Simulation summary

AgAu2 [Cmcm]; DFT (PBE); longest distance from Ag to its first shell of neighbours 2.945 Å
Ag6SnSb [Pmm2], biaxial ε_∥ = +1%, (001) plane; DFT (PBEsol); longest distance from Ag to its first shell of neighbours 3.061 Å; strain normal to the (001) plane -1.206 %